{"formula": "WSnS4", "sg": "#8", "case": "lattice fixed to that of WSnSe4", "xc": "r2SCAN+rVV10", "remark": "doubtful: the result may have an error that comes from the set-up or the analysis", "mean first-shell distance at the S site [Å]": 2.522}
{"formula": "C4MnNS5", "sg": "#15", "xc": "rVV10", "mean first-shell distance at the S site [Å]": 1.552}
{"formula": "Au3BiS4", "sg": "#12", "xc": "r²SCAN", "mean first-shell distance at the S site [Å]": 2.667}
{"formula": "Y2Si2S7", "sg": "#12", "xc": "r²SCAN", "mean first-shell distance at the S site [Å]": 2.116}
{"formula": "Sc2GeS4", "sg": "#12", "xc": "HSE", "mean first-shell distance at the S site [Å]": 2.637}
{"formula": "Cs2KRbS6", "sg": "#8", "xc": "r²SCAN", "mean first-shell distance at the S site [Å]": 2.080}